{"formula": "AlN", "sg": "P6_3mc", "case": "ordered substitutional alloy with C occupying 1/8 of the Al sites, wurtzite structure, neutral Al7CN8 supercell, space group Cm, uniaxial tension along [0001], all other stress components relaxed", "xc": "r2SCAN", "remark": "the cell distorts with no load, and only one orientation of that was followed", "σ_true (tension, ε = 12.8%) [GPa]": 32.8, "σ_true (tension, ε = 13.1%) [GPa]": 32.7, "σ_true (tension, ε = 13.4%) [GPa]": 32.3, "σ_true (tension, ε = 13.8%) [GPa]": 31.1}
{"formula": "zinc-blende GaAs", "sg": "F-43m", "case": "C on As's site next to Se on As's site, in its lowest form at each charge", "xc": "HSE06", "V_rel (q = 0) [Å3]": -25.0, "lowest (most negative or least positive) strain derivative of the formation energy among defect orientations, (001) biaxial tension, q = 0 [meV/%]": 122, "biaxial strain coefficient of the defect formation energy ((001) plane, tensile positive), highest value over all orientations, charge state 0 [meV/%]": 133, "rate of change of the formation energy with uniaxial-stress tensile strain along [110], q = 0, lowest value over orientations [meV/%]": 52, "strain derivative of the defect formation energy for uniaxial stress along [110] (tensile strain positive), charge state 0, maximum over defect orientations [meV/%]": 68}
{"formula": "MoSi2", "sg": "I4/mmm", "case": "free-standing 2.94 nm thick (110) film, 13 atomic layers, with 5.6 O atoms/nm² adsorbed in an ordered layer on the top face, 300 K, current along [1-1-1]", "xc": "RPBE on rescaled r2SCAN geometries", "remark": "not checked against measurements", "width-normalised Sharvin conductance GSh/W [G₀/nm]": 7.85, "specific ballistic conductance Gb/A [×10¹⁵ S/m²]": 0.205, "ballistic conductance per unit area normalised by its bulk value": 1.41, "σ/σ_bulk (same constant τ)": 0.955, "ballistic conductance normalized to the clean-film value in the same crystallographic direction": 0.923}
{"formula": "Ti at the Σ17 [001] (530) STGB in Mo (bcc)", "case": "dopant on Mo site, 3.46 dopant atoms/nm²", "xc": "r2SCAN", "remark": "the solute's site lies off the boundary plane", "minimum Ti–Mo separation [Å]": 2.69, "minimum Ti-Ti distance [Å]": 3.15, "Bader charge of the Ti solute [e]": 1.19, "extra boundary-normal displacement of the grains compared with the clean boundary (positive = expansion) [Å]": 0.00}
{"formula": "AlSb (F-43m) with Cd replacing 3.12% of the Al atoms (5.4×10²⁰ cm⁻³)", "case": "neutral dopants in a periodic supercell, lattice constants fixed at the undoped r2SCAN+rVV10 values, without SOC", "xc": "r2SCAN", "remark": "the same calculation in HSE06 missed its lab check", "hole optical effective mass [mₑ]": 0.428, "unscreened Drude plasma energy [eV]": 1.31}
{"formula": "(-111) facet of monoclinic HfO2 hydroxylated to 2.3 terminal and 2.3 bridging OH sites per nm²", "case": "band of the bend of OH bonded to Al and Hf (mixed with the Al-C stretch of CH3 bonded to Al and Hf; the lower in wavenumber of 2 such; one mode per cell) at the reacting site after the step O-H* + AlMe3 → O-AlMe2* + CH4, simulation cell of 1.3 nm²", "xc": "rev-vdW-DF2", "remark": "such values missed their lab check in r2SCAN+rVV10; the product may have lower forms", "harmonic vibrational frequency [cm^-1]": 539}
{"formula": "beta-Ga2O3", "sg": "C2/m", "case": "Be on Ga's site next to S on O's site, charge 0, spin 1/2, on the Ga site with 4 O at a mean 1.84 Å and the O site with 3 Ga at a mean 1.91 Å, about Cs symmetry, nucleus: Ga with 4 O at 1.83 to 1.87 Å, 3.25 Å from the atom with the most spin, mean of 2 alike", "xc": "DD-PBE0 on HSE06 geometries", "remark": "this charge is never the stable one", "CQ(⁶⁹Ga) [MHz]": 15.9, "spin density integrated over the atom's Voronoi cell [electrons]": 0.001}
{"formula": "diamond-cubic Ge", "sg": "Fd-3m", "case": "In on Ge's site next to S on Ge's site, at the measured lattice, charge 0, spin 1/2, about C3v symmetry, nucleus: Ge with 4 Ge at 2.45 to 2.46 Å, 2.45 Å from the atom with the most spin, mean of 6 alike", "xc": "r2SCAN on HSE06 geometries", "remark": "the cell is far too small for this state; sensitive to the k-mesh; the isotropic part lacks core polarization", "⁷³Ge Fermi contact hyperfine interaction [MHz]": -7.40, "⁷³Ge axial hyperfine parameter b (defined by A∥ = a + 2b) [MHz]": -0.46}
{"formula": "cubic In2O3", "case": "pair made of a F substitutional on O and a C substitutional on O, charge -1, C1 symmetry, atom: the defect's F, with 4 In and 2 O as neighbours", "xc": "r2SCAN", "largest eigenvalue of the on-site force-constant matrix (all other atoms held fixed) [eV/Å²]": 9.88, "on-site IFC (intermediate axis, other atoms fixed) [eV/Å²]": 5.85, "minimum principal value of the onsite force-constant tensor Φii (all other atoms clamped) [eV/Å²]": 3.10}
{"formula": "a-InGaZnO (In:Ga:Zn = 3:1:2)", "case": "O atom (bonded to 1 In, 1 Ga and 2 Zn; 3.29 Å from the defect) at an O vacancy with one H 4.0 Å away (charge -1; as H on metal; the missing O was bonded to 2 In and 2 Zn; the metals nearest to the vacant site are In at 1.3 Å, In at 1.7 Å, In at 2.8 Å, Zn at 3.8 Å and Ga at 3.8 Å)", "xc": "LAK on r2SCAN geometries", "remark": "such values missed their lab check; a learned potential made the glass; metals trap two of the electrons, and in HSE06 such forms are almost never as stable as charge +1", "oxygen-17 quadrupolar coupling C_Q [MHz]": 2.50}
{"formula": "amorphous In-Ga-Zn oxide (In:Ga:Zn = 1:1:4)", "case": "O atom (neighbours Ga at 1.87 Å (which has 4 O), Ga at 1.91 Å (5 O), Zn at 2.02 Å (4 O)), defect-free, quenched sample 6", "xc": "LAK ΔSCF on r2SCAN geometries", "remark": "not checked against measurements; a learned potential made the glass", "oxygen 1s core-level binding energy minus its mean value in the film without defects [eV]": 0.41}
{"formula": "wurtzite ZnO with Na on 4.17% of the cation sites and Ga on 4.17% of the cation sites", "case": "stress-free, one quasi-random Zn44Na2Ga2O48 cell, uniform polarization reversal through the layered hexagonal structure", "xc": "r2SCAN+rVV10", "mean anion–cation relative displacement [Å]": 1.248, "path-averaged Z* per anion [e]": -2.00}
{"formula": "a-InGaZnO (In:Ga:Zn = 2:3:1)", "case": "O atom (bonded to 2 Ga and 1 Zn; 3.88 Å from the defect) at interstitial H (charge -1; as a hydroxyl; nearest metals Ga at 2.3 Å, In at 2.7 Å, In at 2.8 Å, In at 3.1 Å and Ga at 3.2 Å)", "xc": "LAK on r2SCAN geometries", "remark": "such values missed their lab check; a learned potential made the glass; it may ionize in a larger cell; metals trap two of the electrons, and in HSE06 such forms are almost never as stable as charge +1", "oxygen-17 quadrupolar coupling C_Q [MHz]": 5.02}
{"formula": "InGaZnO4", "sg": "P2/m", "case": "pair made of a native O interstitial and a native O interstitial, cation-ordered cell, M = 0 μB at charge 0, M = 1 μB at charge -1, metastable structure in charge state 0", "xc": "HSE06", "remark": "a lower electronic state was found; it has rearranged away from the named sites; one charge is never the lowest (negative U); the pair isn't bound at some charges; from an extrapolated curve; such values missed their lab check", "E_rel (q = -1, from the q = 0 geometry) [eV]": 4.30}
{"formula": "GaS multilayer of 4 layers stacked AbbA-CaaC-AccA-CbbC", "case": "sites labeled bottom to top, uppercase for anions and lowercase for cations", "xc": "rev-vdW-DF2 with spin-orbit coupling", "remark": "not checked against measurements", "mean electrostatic potential at the atomic positions in layer 2 referenced to that in layer 1 (bottom layer counted first) [mV]": 26.0, "mean electrostatic potential at the atomic positions in layer 3 referenced to that in layer 2 (bottom layer counted first) [mV]": 0.0, "mean electrostatic potential at the atomic positions in layer 4 referenced to that in layer 3 (bottom layer counted first) [mV]": -25.9}
{"formula": "wurtzite GaN", "case": "pair made of a Mn substitutional on Ga and an As substitutional on N, charge -1, spin 5/2, about C3v symmetry, nucleus: N with 4 Ga at 1.96 to 1.99 Å, 2.68 Å from the atom with the most spin", "xc": "HSE06", "¹⁴N HFC principal value Aii (lowest in magnitude) [MHz]": 4.70, "¹⁴N principal hyperfine coupling constant (middle by magnitude) [MHz]": 4.70, "principal ¹⁴N hyperfine coupling constant of largest magnitude [MHz]": 5.88, "core-polarization contribution to the ¹⁴N isotropic hyperfine coupling constant [MHz]": -0.23}